Relaxed structures from a DFT study of the reaction Ge-Se + H2S → Ge-SH + H-Se of one molecule with one Ge-Se bond in amorphous GeSe2

They can include metastable forms, forms that only their symmetry keeps from distorting, and reference structures, such as a clean host or a free molecule. Many lattices were held, and may come from another functional. Learned potentials proposed many of the starting structures, and made any amorphous part.

A cell of the film with the gas or its products, at a minimum along the reaction's path (34 Ge, 2 H, 1 S and 68 Se atoms), relaxed in r2SCAN+rVV10:
105
Lattice="14.85 -0.4396 0.6758 -0.4417 14.331 0.0771 0.707 0.0677 14.2996" pbc="T T T"
H 2.975 10.901 0.682
Se 2.996 4.315 0.924
Se 13.35 6.15 0.919
Se 6.636 2.93 1.108
Se -0.13 10.1 1.188
Ge 4.182 2.197 1.372
Se 10.255 3.353 1.518
Ge 12.77 8.367 1.519
Se 8.495 9.473 2.139
Se 3.399 12.95 2.095
Ge 12.217 4.533 2.281
Ge 13.062 1.107 2.609
Se 14.134 3.211 2.653
Se 6.311 6.648 2.687
Ge 5.563 11.609 2.702
Ge 8.796 7.006 2.796
Se 3.058 8.565 2.909
Ge 6.281 4.348 2.988
Ge 0.745 9.108 3.141
Se 1.495 1.607 3.501
Se 11.498 8.757 3.491
Se 6.699 13.753 3.485
Se 10.874 0.97 3.564
Se 14.647 -0.373 3.668
Se 4.016 3.996 3.754
Se 10.603 13.003 4.322
Se 11.296 5.007 4.432
Se 7.899 3.46 4.467
Se 14.718 6.582 4.565
Ge 12.43 7.039 4.823
Se 0.525 10.798 4.785
Ge 8.343 13.164 5.081
Se 3.165 7.98 5.206
Se 4.212 11.793 5.263
Se 8.167 7.423 5.408
Ge 0.969 2.081 5.818
Ge 2.524 10.173 5.892
Ge 4.311 3.528 6.044
Se 8.108 11.016 6.038
Ge 7.672 5.141 6.08
Se 13.491 2.175 6.616
Se 1.678 -0.007 6.716
Se 9.012 0.552 6.681
Se 5.199 1.527 6.755
Se 2.063 3.97 6.774
Ge 5.924 11.181 6.897
Se 5.505 5.391 6.994
Se 11.99 7.811 7.016
Ge 9.726 7.206 7.266
Se 5.437 8.936 7.422
Se 9.403 4.879 7.677
Se 0.466 7.401 8.024
Se 2.121 10.931 8.097
Se 12.499 13.073 8.171
Se 5.504 12.831 8.53
Ge 7.898 -0.155 8.649
Ge 13.094 1.034 8.656
Ge 1.471 0.452 9.009
Ge 5.175 2.712 8.966
Ge 0.397 9.57 9.044
Se 9.075 8.578 9.103
Se 3.861 6.638 9.508
Se 11.115 1.869 9.64
Ge 5.623 8.229 9.698
Se 12.955 9.862 9.729
Se 3.667 0.668 9.949
Se 7.248 1.724 9.898
Se 0.409 6.044 9.937
Se 7.646 7.041 10.134
Ge 13.163 12.166 10.226
Se 14.758 1.674 10.253
Se 8.7 12.822 10.26
Se 0.529 12.864 10.371
Se 5.176 10.2 10.881
Ge 2.156 7.323 10.972
Ge 10.667 0.024 11.112
Se 11.969 6.998 11.18
Se 1.164 9.439 11.276
Se 2.235 3.642 11.671
Se 9.139 4.161 11.792
Se 5.896 4.573 11.863
Se 11.965 13.017 12.067
Ge 3.152 1.557 12.166
Se 3.918 12.493 12.243
Se 9.53 9.925 12.365
Ge 11.08 5.221 12.498
H 2.762 11.624 12.534
Se 12.887 3.674 12.67
Ge 11.197 8.366 12.946
Ge 3.85 4.84 12.966
Se 9.881 0.861 13.215
Se 5.363 1.375 13.165
Se 2.79 6.948 13.188
Ge 5.408 9.863 13.226
Ge 7.65 5.065 13.58
Se 6.601 7.913 13.817
Se 2.004 0.404 13.907
Ge 11.807 2.052 14.025
Se 12.713 9.806 14.061
Se 6.887 11.564 14.097
Ge 3.741 13.774 14.224
Ge 8.24 9.57 14.33
Se 10.474 6.62 14.385
S 3.484 9.77 14.357
Se 13.504 0.493 14.639

A cell of the film after the reaction (34 Ge, 2 H, 1 S and 68 Se atoms), relaxed in r2SCAN+rVV10:
105
Lattice="14.85 -0.4396 0.6758 -0.4417 14.331 0.0771 0.707 0.0677 14.2996" pbc="T T T"
H 3.03 11.036 0.652
Se 13.323 6.076 0.925
Se 3.038 4.558 1.026
Se -0.146 10.005 1.096
Se 6.563 2.909 1.165
Ge 4.051 2.335 1.404
Ge 12.735 8.293 1.512
Se 10.281 3.247 1.559
Se 3.566 13.075 2.075
Se 8.539 9.417 2.153
Ge 12.227 4.463 2.308
Ge 13.1 1.053 2.622
Se 14.159 3.165 2.682
Se 6.343 6.632 2.721
Ge 5.632 11.619 2.705
Ge 8.829 6.962 2.834
Se 3.06 8.599 2.807
Ge 6.276 4.336 3.044
Ge 0.741 9.078 3.069
Se 10.878 0.876 3.499
Se 11.523 8.709 3.519
Se 6.787 13.738 3.512
Se 1.509 1.582 3.562
Se 14.664 -0.403 3.737
Se 4.009 4.039 3.825
Se 10.658 12.948 4.401
Se 7.902 3.422 4.499
Se 11.323 4.948 4.463
Se 14.755 6.552 4.55
Se 0.525 10.79 4.692
Ge 12.461 6.981 4.832
Se 3.228 8.014 5.097
Ge 8.394 13.127 5.133
Se 4.234 11.813 5.226
Se 8.193 7.381 5.446
Ge 2.529 10.191 5.801
Ge 0.956 2.091 5.869
Ge 4.302 3.531 6.103
Ge 7.699 5.098 6.119
Se 8.107 10.986 6.089
Se 9.044 0.522 6.731
Se 13.476 2.192 6.676
Se 1.666 0.005 6.761
Se 5.197 1.524 6.788
Se 2.057 3.974 6.837
Ge 5.903 11.165 6.891
Se 12.026 7.751 7.029
Se 5.54 5.368 7.052
Ge 9.758 7.16 7.291
Se 5.404 8.915 7.403
Se 9.44 4.832 7.705
Se 0.51 7.415 7.922
Se 2.096 10.961 7.994
Se 12.481 13.061 8.188
Se 5.473 12.838 8.502
Ge 13.061 1.019 8.698
Ge 7.453 14.133 8.747
Ge 0.397 9.576 8.949
Ge 5.195 2.71 8.999
Ge 1.431 0.448 9.054
Se 9.081 8.533 9.118
Se 3.854 6.6 9.513
Se 11.063 1.813 9.683
Ge 5.621 8.19 9.677
Se 12.939 9.825 9.701
Se 0.392 6.055 9.83
Se 3.609 0.718 10.012
Se 7.219 1.648 9.957
Se 7.633 6.99 10.123
Ge 13.153 12.122 10.228
Se 14.711 1.654 10.31
Se 8.654 12.764 10.306
Se 0.523 12.822 10.367
Se 5.225 10.179 10.841
Ge 2.112 7.332 10.908
Ge 10.645 -0.044 11.151
Se 11.909 6.889 11.183
Se 1.209 9.483 11.16
H 5.388 13.348 11.779
Se 2.049 3.656 11.929
Se 9.03 4.082 11.851
Se 5.786 4.625 11.901
Se 11.951 12.945 12.082
Ge 3.077 1.589 12.224
Se 4.205 12.574 12.217
Se 9.479 9.805 12.369
Ge 10.996 5.127 12.507
Se 12.832 3.618 12.659
Ge 3.755 4.926 13.037
Ge 11.147 8.259 12.951
Se 5.303 1.63 13.19
Se 2.674 7.028 13.155
Ge 5.427 9.931 13.201
Se 9.896 0.777 13.274
Ge 7.565 5.064 13.633
Se 2.088 0.223 13.897
Se 6.485 7.933 13.915
Ge 11.835 1.973 14.045
Se 12.666 9.708 14.043
Se 6.978 11.548 14.11
S 3.437 9.994 14.215
Ge 3.937 13.874 14.19
Se 10.433 6.523 14.408
Ge 8.229 9.502 14.37
Se 13.593 0.468 14.631

A cell of the film after the gas was taken out (34 Ge and 68 Se atoms), relaxed in r2SCAN+rVV10:
102
Lattice="14.85 -0.4396 0.6758 -0.4417 14.331 0.0771 0.707 0.0677 14.2996" pbc="T T T"
Se 2.859 3.97 0.791
Se 13.377 6.118 0.846
Se 6.665 3.247 0.874
Se 0.171 9.829 0.856
Ge 4.407 2.107 1.288
Se 10.271 3.328 1.439
Ge 12.877 8.379 1.374
Se 8.468 9.659 2.063
Ge 12.193 4.559 2.215
Se 3.373 13.134 2.324
Ge 13.042 1.126 2.523
Se 6.241 6.836 2.529
Ge 8.706 7.206 2.717
Ge 5.475 11.73 2.712
Se 14.071 3.238 2.764
Ge 6.216 4.525 2.837
Se 3.059 8.462 2.802
Ge 0.763 9.004 2.988
Se 10.767 0.874 3.229
Se 11.673 8.9 3.354
Se 1.449 1.566 3.465
Se 3.983 4.107 3.649
Se 6.589 13.837 3.609
Se 14.558 -0.372 3.651
Se 10.51 12.911 4.024
Se 7.833 3.618 4.318
Se 11.165 5.149 4.285
Se 14.677 6.537 4.51
Se 0.498 10.714 4.613
Ge 12.404 7.104 4.71
Ge 8.371 13.201 5.02
Se 3.234 7.947 5.087
Se 4.164 11.786 5.189
Se 8.085 7.506 5.402
Ge 0.977 2.04 5.792
Ge 2.488 10.118 5.766
Ge 4.313 3.572 5.933
Ge 7.605 5.212 6.027
Se 8.131 11.042 5.952
Se 9.227 0.576 6.589
Se 5.181 1.533 6.581
Se 13.504 2.148 6.619
Se 2.055 3.964 6.674
Ge 5.944 11.236 6.772
Se 1.259 14.279 6.764
Se 11.925 7.902 6.889
Se 5.488 5.34 7.073
Ge 9.681 7.247 7.208
Se 5.431 9.017 7.361
Se 9.369 4.919 7.588
Se 2.081 10.817 7.991
Se 0.402 7.266 8.056
Se 12.496 13.035 8.13
Se 5.549 13.042 8.228
Ge 8.002 -0.072 8.514
Ge 13.13 0.985 8.646
Ge 5.1 2.575 8.872
Ge 1.504 0.316 9.004
Ge 0.357 9.478 8.99
Se 9.094 8.586 9.089
Se 11.158 1.84 9.625
Se 3.865 6.875 9.565
Se 12.921 9.79 9.639
Se 7.287 1.802 9.74
Ge 5.63 8.477 9.672
Se 3.703 0.389 10
Se 0.441 5.979 10.02
Se 7.55 7.117 10.071
Se 14.816 1.571 10.246
Ge 13.127 12.087 10.176
Se 8.676 12.841 10.171
Se 0.491 12.729 10.322
Se 5.586 10.626 10.583
Ge 10.668 -0.012 11.069
Ge 2.124 7.338 11.061
Se 11.918 7.065 11.214
Se 1.101 9.439 11.242
Se 2.337 3.462 11.514
Se 9.077 4.219 11.816
Se 5.838 4.52 11.781
Se 11.924 12.927 12.023
Ge 3.225 1.382 12.17
Se 9.336 9.801 12.354
Ge 11.041 5.254 12.479
Se 12.854 3.714 12.558
Ge 3.808 4.754 12.905
Ge 11.099 8.376 13.012
Ge 5.417 10.598 12.953
Se 3.279 11.588 13.039
Se 9.906 0.856 13.166
Se 5.409 0.966 13.16
Se 2.749 6.872 13.266
Ge 7.529 5.376 13.395
Se 1.995 0.227 13.836
Ge 11.84 2.067 13.924
Se 5.995 8.559 14.014
Se 12.677 9.845 13.996
Se 7.036 12.022 14.019
Ge 8.033 9.828 14.348
Ge 3.655 13.485 14.369
Se 13.639 0.618 14.503
Se 10.511 6.582 14.452

A cell of the film with the gas or its products, at a minimum along the reaction's path (34 Ge, 2 H, 1 S and 68 Se atoms), relaxed in r2SCAN+rVV10:
105
Lattice="14.4029 -0.4137 -0.1666 -0.4284 14.7986 0.2895 -0.1702 0.2859 14.8278" pbc="T T T"
Se 12.839 0.105 -0.124
Se 6.504 0.863 0.094
Se 11.626 11.142 0.091
Ge 5.468 6.952 0.283
Se 8.786 5.366 0.404
Se 5.234 4.571 0.53
Se 0.942 12.771 0.508
Se 5.399 11.79 0.898
Se 8.946 12.802 0.857
Se 9.857 2.033 0.954
Se 12.616 5.032 1.424
Ge 6.807 13.647 1.383
Ge 3.37 8.292 1.995
Se 13.626 8.777 2.173
Se 5.645 7.851 2.5
Se 0.577 1.578 2.628
Se 1.823 6.638 2.68
Ge 5.013 4.391 2.895
Ge 12.473 6.846 2.938
Se 2.5 10.239 2.962
Ge 4.352 11.697 3.018
Se 11.53 -0.193 3.071
Se 7.374 0.047 3.138
Se 4.465 2.069 3.229
Se 3.297 13.78 3.23
Se 7.113 4.774 3.939
Se 10.357 7.269 3.976
Ge 2.211 2.163 4.171
Ge 3.256 5.554 4.168
Se -0.308 12.782 4.208
Ge 13.727 -0.096 4.274
Se 5.94 11.128 4.688
Se 13.701 6.337 4.925
Ge 10.28 0.096 5.016
Ge 1.781 13.394 5.05
Ge 6.588 13.339 5.229
Se 9.251 2.282 5.268
Se 11.29 3.553 5.256
Ge 6.263 1.813 5.43
Se 1.838 4.142 5.394
Se 4.343 6.922 5.756
Ge 11.828 7.453 5.865
Se 2.157 0.653 5.992
Ge 6.091 5.285 6.04
Se 12.037 9.814 5.995
Se 8.761 12.929 6.074
Se 1.525 10.034 6.642
Se 5.164 14.456 6.749
Se 12.017 0.439 6.775
Se 2.736 12.031 6.789
Se 5.312 3.313 7.101
Se 7.903 6.392 7.095
Ge 11.665 4.203 7.548
Ge 13.844 10.184 7.513
Se 13.858 3.44 7.988
Se 11.405 6.543 7.998
Se 1.656 6.849 8.148
Se -0.318 12.956 8.075
Se 5.092 9.054 8.193
Se 10.423 11.532 8.607
Ge 11.948 13.275 8.566
Ge 10.581 1.047 8.73
Ge 6.739 7.43 8.874
Se 8.469 0.077 9.072
Se 10.086 3.32 9.083
Se 6.673 11.508 9.183
Ge 3.625 7.578 9.334
H 1.686 14.669 9.522
S 1.064 0.651 9.572
Se 13.381 9.233 9.631
Ge 8.66 12.629 9.824
Se 4.371 1.154 10.017
Se 2.449 4.188 10.014
Se 5.239 5.938 9.955
Ge 0.553 7.878 10.011
Se 8.576 8.265 10.124
Se 12.14 -0.06 10.159
Ge 0.108 4.357 10.426
H 0.179 14.585 10.839
Ge 7.405 10.147 11.005
Ge 2.265 2.095 11.135
Se 13.646 5.957 11.133
Se 2.513 8.611 11.142
Se 2.835 12.193 11.783
Se 8.928 11.694 12.005
Se 13.451 12.645 11.971
Se -0.064 2.703 12.051
Ge 3.752 14.445 12.084
Se 7.244 3.281 12.293
Se 5.995 13.726 12.333
Se 9.698 0.555 12.428
Se 5.651 9.494 12.445
Ge 7.368 0.945 12.825
Se 10.986 4.447 12.797
Se 2.822 1.004 13.197
Ge 0.926 12.03 13.19
Se 6.961 7.708 13.473
Se 0.315 9.722 13.492
Se 11.01 8.227 13.797
Ge 9.017 3.675 13.901
Ge 13.005 13.079 14.3
Se 3.28 8.328 14.466
Ge 10.91 6.008 14.587
Ge 10.277 0.307 14.689
Ge 12.79 9.467 14.767

A cell of the film with the gas or its products, at a minimum along the reaction's path (34 Ge, 2 H, 1 S and 68 Se atoms), relaxed in r2SCAN+rVV10:
105
Lattice="14.4029 -0.4137 -0.1666 -0.4284 14.7986 0.2895 -0.1702 0.2859 14.8278" pbc="T T T"
Se 6.332 0.368 -0.052
Ge 5.523 6.816 0.243
Se 5.38 4.435 0.515
Se 8.912 5.441 0.535
Se 9.163 12.719 0.871
Se 9.68 1.93 1.044
Se 0.625 12.628 1.019
Se 5.877 11.29 1.116
Ge 6.967 13.363 1.371
Se 12.734 5.063 1.5
Ge 3.345 8.1 1.91
Se 13.475 8.932 2.204
Se 0.656 1.402 2.498
Se 5.608 7.685 2.48
Se 1.772 6.486 2.637
Se 2.56 10.096 2.849
Ge 5.039 4.286 2.866
Ge 12.484 6.905 2.969
Ge 4.496 11.44 3.034
Se 4.56 1.94 3.115
Se 3.421 13.53 3.12
Se 11.577 -0.171 3.156
Se 6.977 14.633 3.375
Se 10.309 7.167 3.942
Ge 2.306 1.973 4.018
Se 7.087 4.678 4
Ge 3.222 5.4 4.119
Ge 13.821 -0.079 4.287
Se -0.356 12.742 4.255
Se 5.932 10.932 4.863
Ge 1.835 13.194 4.92
Se 13.677 6.439 5
Ge 10.303 0.013 5.098
Ge 6.667 13.153 5.213
Se 9.206 2.172 5.35
Se 1.807 3.922 5.265
Ge 6.299 1.675 5.4
Se 11.277 3.446 5.366
Se 4.257 6.765 5.748
Se 2.416 0.45 5.818
Ge 11.695 7.445 5.871
Se 11.856 9.805 6.013
Se 8.845 12.778 6.041
Ge 5.991 5.129 6.084
Se 1.296 9.87 6.366
Se 2.664 11.74 6.653
Se 5.257 14.306 6.71
Se 12.029 0.31 6.851
Se 5.208 3.103 7.042
Se 7.844 6.131 7.174
H 0.308 2.234 7.358
Ge 13.755 10.088 7.443
Ge 11.594 4.247 7.603
Se 13.941 4.154 7.902
Se 11.032 6.546 7.952
Se 5.201 8.934 8.065
Se -0.27 12.806 8.116
S 0.586 1.224 8.2
Se 1.82 6.798 8.29
Ge 11.989 13.075 8.605
Se 10.372 11.407 8.677
Se 8.553 0.071 8.93
Ge 10.737 0.91 8.851
Ge 6.793 7.356 8.91
H 14.206 1.324 9.007
Se 6.622 11.495 9.117
Se 10.356 3.195 9.329
Ge 3.728 7.672 9.419
Se 13.265 8.98 9.486
Ge 8.598 12.615 9.795
Se 2.546 4.02 10.138
Ge 0.677 7.946 10.057
Se 8.618 8.321 10.094
Se 5.28 6.034 10.183
Ge 0.234 4.49 10.397
Se 2.147 14.898 10.405
Se 11.741 14.422 10.557
Se 2.583 9.035 10.98
Ge 7.343 10.153 10.968
Se 5.605 14.793 11.297
Ge 1.98 2.057 11.365
Se 14.048 6.016 11.425
Se 14.097 2.243 11.644
Se 8.67 11.823 12.033
Ge 3.47 14.514 12.325
Se 9.567 0.521 12.39
Se 5.664 9.4 12.45
Se -0.333 13.52 12.395
Se 7.21 3.413 12.55
Ge 7.259 1.028 12.722
Se 11.024 4.319 12.945
Se 3.397 12.282 13.148
Se 3.156 1.533 13.374
Se 7.059 7.704 13.52
Se 11.349 8.028 13.539
Se 0.454 9.818 13.573
Ge 1.102 12.133 13.699
Ge 9.011 3.713 14.077
Se 3.306 8.116 14.38
Se 11.385 11.312 14.377
Ge 12.972 13.062 14.352
Ge 11.036 5.977 14.641
Ge 10.22 0.307 14.651
Se 12.589 0.406 14.67
Ge 12.844 9.472 14.712

A cell of the film with the gas or its products, at a minimum along the reaction's path (34 Ge, 2 H, 1 S and 68 Se atoms), relaxed in r2SCAN+rVV10:
105
Lattice="14.4029 -0.4137 -0.1666 -0.4284 14.7986 0.2895 -0.1702 0.2859 14.8278" pbc="T T T"
Se 6.408 0.903 0.071
Ge 12.95 9.235 0.173
Ge 5.452 6.961 0.292
Se 0.967 13.084 0.423
Se 5.235 4.578 0.532
Se 8.717 5.424 0.477
Se 11.752 11.242 0.603
Se 8.892 12.833 0.665
Se 5.357 11.806 0.786
Se 9.78 2.079 0.923
Ge 6.767 13.659 1.27
Se 12.533 5.017 1.461
Ge 3.334 8.286 2.001
Se 13.659 8.684 2.355
Se 5.612 7.851 2.515
Se 0.624 1.508 2.592
Se 1.798 6.643 2.734
Ge 5.024 4.398 2.894
Se 2.478 10.272 2.899
Ge 4.355 11.696 2.928
Se 11.562 -0.185 3.049
Se 7.444 0.023 3.028
Ge 12.434 6.778 3.036
Se 4.489 2.062 3.172
Se 3.305 13.775 3.181
Se 7.118 4.784 3.948
Ge 2.246 2.114 4.141
Se 10.335 7.292 4.062
Ge 3.254 5.53 4.175
Se -0.277 12.73 4.237
Ge 13.763 -0.133 4.26
Se 5.999 11.09 4.537
Ge 10.342 0.068 5.016
Se 13.632 6.206 5.025
Ge 1.825 13.358 5.031
Ge 6.679 13.285 5.086
Ge 6.295 1.803 5.305
Se 9.264 2.234 5.269
Se 11.265 3.575 5.28
Se 1.826 4.089 5.358
Se 4.325 6.872 5.792
Ge 11.828 7.464 5.94
Se 2.192 0.621 5.972
Se 12.129 9.82 5.981
Se 8.816 12.873 6.009
Ge 6.073 5.234 6.058
Se 5.2 14.406 6.537
Se 1.583 10.024 6.682
Se 12.062 0.443 6.784
Se 2.82 12.007 6.754
Se 5.312 3.223 7.047
Se 7.873 6.332 7.146
Ge 13.909 10.233 7.532
Ge 11.608 4.226 7.576
Se 13.801 3.469 8.064
Se 11.348 6.56 8.063
Se 1.62 6.835 8.196
Se 5.084 9.025 8.219
Se -0.213 12.992 8.15
Se 10.507 11.547 8.586
Ge 12.033 13.298 8.597
H 3.408 0.263 8.701
Ge 10.614 1.032 8.736
Ge 6.702 7.381 8.915
Se 8.508 0.025 8.979
Se 10.044 3.293 9.092
Se 6.732 11.471 9.151
Se 4.741 0.045 9.291
Ge 3.593 7.573 9.361
Se 13.361 9.257 9.624
S 1.217 0.618 9.735
Ge 8.715 12.598 9.798
Se 5.174 5.909 9.995
Ge 0.542 7.926 10.033
Se 12.155 -0.053 10.189
Se 2.334 4.032 10.214
Se 8.545 8.203 10.17
Ge -0.002 4.435 10.482
H 0.304 14.479 10.875
Ge 7.413 10.132 11.002
Se 13.642 6.053 11.217
Se 2.503 8.644 11.16
Ge 1.639 2.074 11.359
Se 2.681 12.13 11.792
Ge 3.663 14.346 11.784
Se 8.947 11.676 11.99
Se 13.981 2.473 12.082
Se 13.218 12.467 12.08
Se 7.154 3.424 12.325
Se 5.957 13.837 12.261
Se 9.593 0.695 12.352
Se 5.642 9.505 12.436
Ge 7.258 1.065 12.793
Se 10.882 4.618 12.801
Se 3.19 1.223 12.932
Ge 0.823 12.077 13.262
Se 6.952 7.735 13.497
Se 0.319 9.772 13.755
Ge 8.945 3.774 13.915
Se 10.898 8.39 14.082
Ge 12.941 13.119 14.371
Se 3.255 8.308 14.473
Ge 10.193 0.377 14.6
Se 12.578 0.455 14.665
Ge 10.836 6.107 14.665

A cell of the film after the reaction (34 Ge, 2 H, 1 S and 68 Se atoms), relaxed in r2SCAN+rVV10:
105
Lattice="14.4029 -0.4137 -0.1666 -0.4284 14.7986 0.2895 -0.1702 0.2859 14.8278" pbc="T T T"
Se 6.413 0.893 0.063
Ge 12.963 9.244 0.133
Ge 5.441 6.962 0.285
Se 0.964 13.089 0.402
Se 5.24 4.578 0.533
Se 8.73 5.447 0.462
Se 11.742 11.237 0.565
Se 8.901 12.844 0.674
Se 5.375 11.804 0.795
Se 9.781 2.086 0.917
Ge 6.776 13.661 1.282
Se 12.542 5.026 1.438
Ge 3.323 8.291 1.988
Se 13.662 8.688 2.318
Se 5.6 7.863 2.502
Se 0.61 1.516 2.58
Se 1.793 6.642 2.72
Ge 5.017 4.398 2.895
Se 2.472 10.283 2.881
Ge 4.354 11.701 2.929
Se 11.551 -0.18 3.042
Se 7.429 0.028 3.042
Ge 12.43 6.79 3.012
Se 4.477 2.064 3.174
Se 3.303 13.78 3.18
Se 7.11 4.787 3.952
Se 10.328 7.3 4.034
Ge 2.228 2.115 4.136
Ge 13.756 -0.129 4.249
Ge 3.244 5.534 4.17
Se -0.281 12.736 4.223
Se 5.983 11.096 4.553
Ge 10.335 0.066 5.012
Se 13.623 6.228 5.006
Ge 1.816 13.368 5.028
Ge 6.668 13.291 5.107
Ge 6.27 1.791 5.328
Se 9.244 2.223 5.282
Se 11.231 3.58 5.278
Se 1.809 4.095 5.347
Se 4.314 6.879 5.786
Ge 11.813 7.481 5.918
Se 2.196 0.629 5.97
Se 12.098 9.838 5.964
Se 8.817 12.865 6
Ge 6.064 5.245 6.057
Se 1.548 10.031 6.645
Se 5.213 14.394 6.599
Se 12.063 0.451 6.772
Se 2.796 12.005 6.751
Se 5.286 3.238 7.049
Se 7.858 6.339 7.16
Ge 13.883 10.247 7.509
Ge 11.588 4.241 7.57
Se 11.327 6.577 8.041
Se 13.78 3.482 8.063
Se -0.223 13.001 8.142
Se 1.603 6.835 8.204
Se 5.061 9.034 8.216
Se 10.5 11.553 8.603
Ge 12.025 13.309 8.591
Ge 10.623 1.054 8.724
Ge 6.68 7.399 8.919
Se 8.52 0.036 8.954
Se 10.029 3.307 9.091
Se 6.703 11.494 9.146
Se 4.265 0.481 9.272
H 5.738 0.421 9.388
Ge 3.571 7.584 9.365
Se 13.333 9.267 9.6
S 1.239 0.575 9.802
Ge 8.696 12.608 9.792
Se 5.156 5.926 10.007
Ge 0.523 7.948 10.026
Se 12.159 -0.033 10.18
Se 2.31 4.029 10.218
Se 8.523 8.234 10.168
Ge -0.02 4.453 10.482
Ge 7.382 10.156 11.004
H 0.221 14.503 10.951
Se 2.481 8.686 11.146
Se 13.627 6.074 11.215
Ge 1.61 2.088 11.393
Se 2.698 12.206 11.758
Ge 3.634 14.452 11.771
Se 8.903 11.712 11.996
Se 13.941 2.493 12.079
Se 13.203 12.469 12.063
Se 5.919 13.9 12.168
Se 9.59 0.688 12.343
Se 7.154 3.436 12.329
Se 5.619 9.519 12.442
Ge 7.261 1.076 12.783
Se 10.881 4.615 12.785
Se 3.144 1.246 12.996
Ge 0.834 12.11 13.224
Se 6.942 7.751 13.494
Se 0.344 9.8 13.721
Ge 8.948 3.787 13.914
Se 10.941 8.383 14
Ge 12.939 13.121 14.356
Se 3.241 8.299 14.46
Ge 10.199 0.386 14.593
Ge 10.85 6.115 14.638
Se 12.583 0.458 14.659

A cell of the film after the gas was taken out (34 Ge and 68 Se atoms), relaxed in r2SCAN+rVV10:
102
Lattice="14.4029 -0.4137 -0.1666 -0.4284 14.7986 0.2895 -0.1702 0.2859 14.8278" pbc="T T T"
Ge 5.478 6.916 0.233
Se 5.309 4.531 0.5
Se 8.885 5.472 0.471
Se 9.066 12.725 0.826
Se 9.628 1.938 1.001
Se 0.631 12.655 0.958
Se 5.676 11.417 1.127
Se 12.719 5.111 1.442
Ge 6.892 13.423 1.359
Ge 3.379 8.226 1.968
Se 13.496 8.982 2.102
Se 5.651 7.778 2.466
Se 0.694 1.486 2.574
Se 1.836 6.55 2.609
Ge 5.052 4.369 2.863
Ge 12.518 6.967 2.905
Se 2.553 10.143 3.029
Se 11.612 -0.216 3.1
Se 7.422 -0.074 3.056
Ge 4.439 11.566 3.138
Se 4.546 2.029 3.174
Se 3.388 13.666 3.234
Se 7.148 4.765 3.921
Se 10.396 7.266 3.982
Ge 2.304 2.091 4.132
Ge 3.267 5.501 4.134
Ge 13.819 -0.065 4.284
Se -0.266 12.77 4.334
Se 13.81 6.524 4.866
Se 5.955 11.062 4.897
Ge 10.394 0.061 5.062
Ge 1.862 13.358 5.084
Se 11.372 3.501 5.226
Ge 6.686 13.287 5.224
Se 9.322 2.236 5.258
Se 1.861 4.071 5.341
Ge 6.355 1.812 5.359
Se 4.341 6.885 5.718
Ge 11.882 7.508 5.846
Se 2.291 0.63 5.991
Ge 6.109 5.268 6.017
Se 12.012 9.877 6.004
Se 8.862 12.873 6.053
Se 1.505 10.024 6.628
Se 5.279 14.469 6.707
Se 12.127 0.386 6.824
Se 2.76 11.98 6.841
Se 5.359 3.271 7.043
Se 7.905 6.385 7.094
Ge 11.743 4.193 7.497
Ge 13.844 10.228 7.505
Se 13.945 3.436 7.953
Se 11.457 6.523 7.953
Se 5.073 9.036 8.126
Se 1.66 6.807 8.17
Se -0.217 12.946 8.235
Se 10.442 11.506 8.732
Ge 12.026 13.21 8.654
Ge 10.773 1.035 8.787
Se 8.605 0.134 8.928
Ge 6.725 7.444 8.85
Se 6.642 11.539 9.033
Se 10.237 3.308 9.1
Ge 3.611 7.599 9.326
Se 13.298 9.174 9.559
Ge 8.599 12.667 9.77
Se 2.386 0.282 10.011
Se 5.229 5.969 9.969
Ge 0.547 7.914 9.981
Se 8.544 8.347 10.089
Se 12.337 -0.086 10.203
Se 2.446 4.089 10.223
Ge 0.099 4.403 10.38
Se 5.978 0.082 10.881
Ge 7.287 10.206 10.919
Se 13.674 5.981 11.145
Se 2.495 8.754 11.057
Ge 1.868 2.128 11.441
Se 14.052 2.341 11.873
Se 8.575 11.88 12.015
Ge 3.384 14.581 12.135
Se 9.521 0.531 12.341
Se 5.576 9.423 12.357
Se -0.402 13.573 12.358
Se 7.175 3.44 12.505
Ge 7.206 1.053 12.655
Se 10.991 4.321 12.905
Se 3.317 12.323 12.89
Se 3.131 1.49 13.347
Se 6.965 7.728 13.428
Se 11.317 8.05 13.469
Se 0.405 9.873 13.476
Ge 1.062 12.18 13.608
Ge 8.974 3.73 14.036
Se 11.346 11.351 14.325
Ge 12.942 13.091 14.328
Se 3.272 8.283 14.433
Ge 10.156 0.307 14.61
Ge 11.01 6.001 14.583
Ge 12.807 9.509 14.628
Se 12.531 0.409 14.686
Se 6.101 0.689 14.709
